Computed values

At the r2SCAN ΔSCF level, the nearest metal to an H on metal at an O vacancy holding two H (charge 0) in amorphous indium gallium zinc oxide with an atomic ratio of In:Ga:Zn = 3:1:2 (remark: not checked against measurements; a learned potential made the glass; some sites include a lasting rearrangement of the glass) shows a ΔEB(Zn 2p) relative to the Zn average in the defect-free film (mean of 5 sites where the atom is Zn) of 0.01 eV, a minimum Zn 2p core-level binding-energy shift over 5 Zn sites (relative to the Zn mean in the defect-free film) of -0.30 eV, an Eb(Zn 2p, highest of 5 Zn sites) − Eb(Zn 2p, defect-free film mean) of 0.49 eV and a 1σ width of the Zn 2p core-level shift (CLS) distribution for the 5 sites where that species is Zn of 0.29 eV.

According to HSE06, Sc on Al's site next to Y on Al's site in wurtzite AlN (space group P63mc) (charge -1, spin 1/2, about C1 symmetry, nucleus: Al with 4 N at 1.86 to 1.93 Å, 3.04 Å from the atom with the most spin) has a ²⁷Al CQ of -4.04 MHz, an EFG asymmetry parameter η of 0.63, a Voronoi atomic spin population ρ of 0.112 electrons, a s-projected spin magnetization within the atom's PAW sphere of 0.001 electrons, an atomic p spin population ρp (PAW sphere) of 0.013 electrons and a Nd↑ − Nd↓ in the atom's PAW sphere of 0.011 electrons.

According to r2SCAN+rVV10 + harmonic transition-state theory on rescaled r2SCAN geometries and vibrations, Cl_i diffusion in Al2Pt (space group Fm-3m, no. 225) (ground state Cl on a Pt site with the Pt atom pushed out, 1 bar Cl2, dilute limit, no compound formation) (remark: not checked against measurements; the lowest interstitial has a host atom off its site, which may take a high barrier to reach; in the undisturbed crystal it would dissolve less, bind to vacancies much more strongly and perhaps move faster; an unconverged hop may be higher; reaching this path from the most stable site may cost more) has a common logarithm of the permeability coefficient in atoms per metre per second at 100 °C of -16.3, a common logarithm of the permeability coefficient in atoms per metre per second at 400 °C of -0.9 and a common logarithm of the permeability coefficient in atoms per metre per second at 800 °C of 6.3.

According to rev-vdW-DF2//r2SCAN+rVV10, the reaction O-W(NtBu)2(NMe2)* + NH3 → O-W(NtBu)2(NH2)* + HNMe2 (co-reactant's ligand exchange; following O-H* + W(NtBu)2(NMe2)2 → O-W(NtBu)2(NMe2)* + HNMe2; the grafted W is bonded to one O of the surface) on α-cristobalite SiO2(101) with 4.9 single silanols per nm² (1.63 nm² cell) (remark: not checked against measurements) has an E_ads before reaction (negative = bound) of -0.69 eV, a final-state energy with the by-product desorbed, referenced to the isolated reactants of 0.52 eV, a ΔE from infinitely separated reactants to infinitely separated products for the best of the sites tested of 0.30 eV, a relative energy of the adsorbed product state before desorption (separated reactants = 0) of 0.22 eV and a desorption energy of the gaseous byproduct of 0.29 eV.

According to harmonic transition-state theory on r2SCAN+rVV10//rev-vdW-DF2, the decomposition of adsorbed Mo(NH2)(CO)4 to adsorbed Mo(CO)4 and NH2 over the Mo/N-terminated (001) surface of β-Mo2N (remark: the same calculation in rev-vdW-DF2 missed its lab check on barriers; a bond is so stretched that an adsorbate may be little more than its pieces; a ligand is bound by another atom than usual) has a log10 of the reverse rate coefficient in s⁻¹ per surface site at 300 °C, for unit coverages of the reacting species of 9.5.

According to r2SCAN on r2SCAN+rVV10 geometries, a C atom (in C5H7O2; bonded to 3 H and C; one of 2 alike) of reacted acetylacetone (enol) (split into C5H7O2 (on Al) and H (on O)) on bare a-Al2O3 (surface coverage 0.90 nm⁻²) (remark: one small patch, and a learned potential made the glass; other products may be lower) has a ground-state Bader charge of C of 0.00 e, a net Bader charge of the core-ionized carbon atom, core-hole charge included of -1.15 e, an increase in the adsorbate's Bader electron population with the core hole (an overestimate of the charge transfer) of 0.07 and an initial-state ΔBE(C 1s) range across like atoms (max − min) of 0.08 eV.

At the B3LYP-D4/C-PCM level, the first transition state in the aqueous oxidation of the Si-Ge bond of Si(OH)3-GeH3 (a cluster model of SiGe) by H2O2 with HCl (3 further explicit waters, etchant at 1 mol/L, its parts already together, multistep oxidation; at this point: Si-O forms and 2 H transfers) shows a Si–Ge_LG distance (LG: leaving group) of 2.401 Å, a magnitude of the imaginary wavenumber of 410 cm^-1, an interatomic distance r(Si-O) for the developing bond of 1.904 Å and a forming bond–leaving group bond angle of 86 °.

At the RPBE//rev-vdW-DF2 level, adsorbed CH2CH2OH on the ruthenium (0001) surface already bearing 1.9 methylcyclopentadienyl groups per square nanometer (A = 1.59 nm²) (remark: the same calculation in rev-vdW-DF2 missed its lab check on clean surfaces; the clean surface's cell may differ in width) shows a change in adsorbate binding energy from the clean surface (positive = weakened, negative = strengthened) of 0.20 eV.

At the optB86b-vdW on r2SCAN geometries level, vacancy-assisted Rh migration in Cu (space group Fm-3m, no. 225) (replacing copper, with a copper-site vacancy as its partner) (remark: the same calculation in r2SCAN missed its lab check on differences between solutes) shows an intrinsic diffusion activation energy (equilibrium vacancies) of 2.32 eV and a Q at fixed vacancy concentration of 1.18 eV.

According to r2SCAN with semicore states, an In atom (bonded to 5 O at 2.10 to 2.15 Å) in amorphous indium-gallium oxide (1:1 In:Ga) (defect-free, melt-quenched sample 6) (remark: such values missed their lab check, which had only other elements; a learned potential made the glass) has a QCC C_Q for In-115 of 212 MHz.

According to HSE06 on r2SCAN geometries, the recoil ejection of Zn from the surface of initially bare wurtzite ZnO(10-10), then modified (O replaced by 2 Cl: 1.5 per nm²) (kick along the outward normal to the Zn atom, which has 2 Zn-O and 2 Zn-Cl bonds to the surface and lies 2.85 Å below the highest atom, 1.34 nm² cell at 0 K) (remark: not checked against measurements) has an unrelaxed binding energy of Zn (cost of removal as a neutral atom, all atoms fixed) of 7.69 eV.

At the r2SCAN-D4/SMD//B3LYP-D4 level, the reaction in which OH⁻ cleaves the Ti–N bond of TiF3-NHTi(OH)3, a model fragment of an oxidised titanium nitride surface, in an aqueous medium (hydrolysis reaction, 3 additional explicit waters, etchant concentration 1 mol/L) (remark: this method missed its lab check; rough, as its top isn't a saddle; the metal has fewer neighbors than in many solids, so may react far more easily than its film; the metal may hold too few waters; ωB97M-V's barriers on metals are below measured ones; forms with a further bridge, which can be much lower, were left out) shows a Gibbs free energy of activation ΔG‡ at 25 °C for the greatest climb from the reactants or any previously reached minimum of 23.4 kJ mol⁻¹ and a log10 k (Eyring, per bond, k in s⁻¹, 25 °C, 1 M etchant) of 8.7.

According to optB88-vdW//rev-vdW-DF2, the surface reaction CH2CHCO(ads) + O(ads) → CHCHCO(ads) + OH(ads) on Ni(111) (remark: not checked against measurements) has a reaction energy with each species adsorbed separately of 0.06 eV.

According to r2SCAN+rVV10, GaMe3 adsorbed on GaN(0001), with three F for every four top Ga atoms (molecularly adsorbed at 0.95 per nm²) (remark: the slab has an unscreened polarization field; at best metastable, as a reacted form is lower in r2SCAN+rVV10; a bond of the surface opens) has an E_def(surface) of 2.67 eV, an adsorbate deformation energy of 3.99 eV, an adsorbate-surface interaction energy E_int at the adsorbed geometry of -8.82 eV and a non-local dispersion part of the adsorption energy of -0.43 eV.

At the RPBE//r2SCAN+rVV10 level, the initially clean TiO2-terminated tetragonal SrTiO3(001) slab with 5.0 HBr per square nanometre adsorbed (cell area 1.21 nm²) (remark: a rebuilt layer, which a real surface needn't reach) shows a vacuum potential energy step change from the unmodified surface, relative to the deep-slab potential of 1.30 eV.

At the rev-vdW-DF2 on r2SCAN+rVV10 geometries level, the reaction Si-CH3 + H2S → Si-SH + CH4 of one molecule with one Si-CH3 bond in amorphous carbon-doped silicon oxide (SiCOH) with a methyl/Si molar ratio of one third (represented by Si30C10O55H30) (one site picked for a low-lying TS, d(Si–C) = 1.84 Å, attacked Si bound to 3 O + 1 C, leaving C to 3 H + 1 Si, ∠Si–C–X = 109°, 111°, 112°) (remark: not checked against measurements; the glass is a bond-switching model) shows a reactant complex energy with respect to the isolated molecule and the empty glass of -0.46 eV.

At the r2SCAN+rVV10 level, 4H-SiC(000-1):H (one H per top C atom) following adsorption of 4.1 HF per square nanometre (cell area 0.98 nm²) (remark: a rebuilt layer, which a real surface needn't reach; from a provisional projection; on the hexagonally stacked one of this polytype's two terraces) shows a mean F-Si ICOHP for added F bonded to 1 Si of -8.82 eV and a mean ICOBI per F–Si bond, added F with 1 Si neighbors of 0.67.

At the ωB97X-D3(BJ) level, the reactant complex of the gas-phase addition Mo((CH3)3CN)2Cl2 + H2O → Mo((CH3)3CNH)((CH3)3CN)(OH)Cl2 (singlet) shows an entropy relative to the separated reactants at 298 K and 1 bar of -145.9 J/(mol K) and a net Hirshfeld charge on the first reactant moiety of -0.15 e.

According to r2SCAN, Mn_i diffusion in C-type O3Y2 (path: the lowest for long-range travel, charge +2) (remark: a rival form or path lies close; the supercell may bias an open shell's anisotropy; not checked against measurements) has a minimum ∂Em/∂ε_biax over orientations, (001) plane, tensile strain positive of -28 meV/%, a maximum ∂Em/∂ε_biax over orientations, (001) plane, tensile strain positive of 39 meV/%, a (∂Em/∂ε)_min over orientations, uniaxial stress along [110], tension positive of -58 meV/% and a max. dE_m/dε over orientations (uniaxial stress ∥ [110], tensile ε > 0) of 67 meV/%.

At the PBEsol ΔSCF on r2SCAN+rVV10 geometries level, a C atom (bonded to 3 H and O) of intact adsorbed MeOH on clean Pt(111) (surface coverage 0.94 nm⁻²) shows a binding energy of the C 1s photoemission line (zero at the Fermi level, calibrated using one measured line) of 285.59 eV.

At the HSE06 on r2SCAN geometries level, Mo_Zn-doped Zn2SnO4 (P4122) at 12.5% site fraction, 3.1×10²¹ Mo/cm³ (neutral dopant in a periodic supercell, site coordinated by 6 O, undoped r2SCAN lattice parameters, without SOC) (remark: not checked against measurements; unreliable, as the coarse k-mesh may polarize the carriers falsely) shows a total spin moment per impurity of 2.95 μ_B, a magnetisation projected onto the Mo atom of 2.53 μ_B and a magnetic moment on the nearest neighbors of Mo of 0.11 μ_B.

According to rev-vdW-DF2, CH3 on PF3-precovered Ir(111) (2.9 PF3/nm²) (A = 1.03 nm²) has a net atoms-in-molecules (AIM) charge of the adsorbate of -0.10 e, a work function change upon adsorption, ΔΦ of -0.12 eV and a harmonic ν_max of the adsorbate of 3019 cm^-1.

At the r2SCAN on HSE06 geometries level, F on O's site next to a vacancy of O in HfSiO4 (space group I41/amd) (charge -2, spin 1/2, about Cs symmetry, nucleus: Hf with 7 O at 2.20 to 2.72 Å and 1 Si at 2.51 Å, with the most spin) shows a Voronoi atomic spin population ρ of 0.423 electrons.

At the r2SCAN with HSE06 band edges level, Pt_i in ferroelectric LiO3Ta (remark: a lower state may be missing; spin-orbit coupling matters here, and is left out; less sure for a partly filled d or f shell; an unsure finite-size correction; the carriers may be the host's own; a charge may not be stable; the host's gap is unsure; the guest may have taken a host atom's site) shows a (+5/+6) charge transition level above the VBM of 0.56 eV, a (+5/+6) charge transition level below the CBM of 4.88 eV, a (+4/+5) charge transition level above the VBM of 0.74 eV and a (+4/+5) charge transition level below the CBM of 4.70 eV.

According to r2SCAN, N bound to the Mo vacancy in MoP (space group P-6m2, no. 187) (3 P and 1 Mo around the N atom, energy to form the vacancy counted, N2 gas as the N source, removed Mo placed in a pure Mo reservoir) (remark: not checked against measurements) has a heat of solution without zero-point correction of 3.93 eV and a zero-point-corrected energy of solution ΔE_sol of 3.95 eV.

According to LC-ωPBE-D3(BJ)/SMD//B3LYP-D4, the aqueous cleavage of the W-O bond of WO2(OH)-OWO2OH (a cluster model of WO3) by HF2⁻ with NH4⁺ (3 further explicit waters, etchant at 1 mol/L, its parts already together, a path on which the metal first binds the new group) (remark: this method missed its lab check; includes the metal's uptake of water; the metal may hold too few waters; forms with a further bridge, which can be much lower, were left out) has a Gibbs free energy at 25 °C of intermediate Int1 (after the metal binds a new ligand other than water, before bond cleavage) referenced to the infinitely separated reactants of -76.1 kJ mol⁻¹, a free energy of the second transition state (W–F bond formation and hydrogen transfer) with respect to the isolated reactants at 25 °C of -51.4 kJ mol⁻¹, a free energy of intermediate 2, with the bond unbroken and a new non-aqua ligand on the metal centre, relative to the isolated reactants at 25 °C of -105.7 kJ mol⁻¹ and a free energy of the product complex with respect to the isolated reactants at 25 °C of -72.7 kJ mol⁻¹.

According to ωB97M-V/C-PCM//B3LYP-D4, NH2O⁻ attack in aqueous solution that breaks the Si–Si bond of Si(OH)F-Si on a (100)-type edge of a ten-atom silicon cage passivated with hydrogen (3 additional explicit water molecules, 1 M etchant, associative mechanism) (remark: this method missed its lab check) has a reactant-complex free energy at 25 °C, referenced to the free reactants of -41.3 kJ mol⁻¹, a ΔG at 25 °C from the separated reactants to the first transition state (Si–O bond formation with hydrogen transfer) of -13.4 kJ mol⁻¹, a free energy of intermediate 1 (adduct) at 25 °C with respect to the separated reactants of -49.9 kJ mol⁻¹, a Gibbs free energy of TS2 (Si–Si bond cleavage) relative to the separated reactants at 25 °C of -39.5 kJ mol⁻¹, a Gibbs free energy of the second intermediate (bond cleaved, new group on the central atom) relative to the separated reactants at 25 °C of -48.3 kJ mol⁻¹ and a Gibbs free energy change at 25 °C from the isolated reactants to the third transition state (transfer of hydrogen) of -37.0 kJ mol⁻¹.

According to r2SCAN on r2SCAN+rVV10 geometries, vanadium-doped 2H-MoTe2 (P63/mmc) at a doping level of 5.4×10²⁰ atoms/cm³ (4.17% Mo-site substitution) (bulk layered compound, periodic impurities in the neutral charge state, lattice vectors from r2SCAN+rVV10 before doping, SOC off) (remark: not checked against measurements) has an E_K − Ec in the undoped host of 0.139 eV, a doping-induced change in the energy of the K electron valley above the conduction band edge of -0.007 eV, a depth of the valence valley at K below the valence band edge in the undoped host of 0.071 eV and a shift on doping of the K hole-valley depth below the valence band maximum of -0.030 eV.

At the r2SCAN+rVV10 level, the etch reaction CuBr(s) + 2 PMe3(g) → CuBr(PMe3)2(g) of bulk CuBr crystal (space group F-43m) shows an overall reaction energy, normalised to the number of atoms removed of -1.00 eV.

According to r2SCAN, an O atom (neighbours Ga at 1.87 Å (which has 4 O), Ga at 1.88 Å (5 O), Ga at 1.90 Å (3 O); 2.64 Å from the defect) at interstitial H (charge -1; as H on metal; nearest metals Ga at 1.5 Å, Ga at 3.0 Å, Ga at 3.0 Å, Ga at 3.2 Å and Ga at 3.3 Å) in amorphous indium-gallium oxide (1:5 In:Ga) (remark: not checked against measurements; a learned potential made the glass; usually not the lowest form at this charge; without the cell's charged background, about 0.2 eV higher per unit of positive charge; with the core hole its sign may differ) has an O 1s binding energy shift without final-state effects, relative to the O average in the defect-free film of 0.02 eV and an initial-state oxygen 1s core-electron binding energy minus that of the same atom without the defect of -0.61 eV.

According to r2SCAN+rVV10//rev-vdW-DF2, the reaction Ni(iPr-amd)2* → Ni(CH3CH(CH2)NC(CH3)NCH(CH3)CH3)(iPr-amd)* + H* on Al/Ni-terminated NiAl(110) precovered with 8.5 H per nm² (1.64 nm² cell, iPr-amd: N,N'-diisopropylacetamidinate) (remark: the same calculation in rev-vdW-DF2 missed its lab check on clean surfaces' barriers; the barrier may be too low, as DFT didn't follow the whole path; the clean surface was searched harder than the layer) has a transition-state energy relative to that on the clean surface, both referenced to the gas phase of 1.01 eV.

At the PBE0-D3(BJ)/SMD//B3LYP-D4 level, the aqueous cleavage of the Si-C bond of Si(OH)2-CH2 in the ring Si(OH)2CH2(SiH2CH2)2 (a cluster model of SiC or SiCO) by HF (3 further explicit waters, etchant at 1 mol/L, associative path) (remark: this method missed its lab check; the change with temperature is unreliable; a lower path may exist) shows a log10 k (Eyring, per bond, k in s⁻¹, 80 °C, 1 M etchant) of -13.3.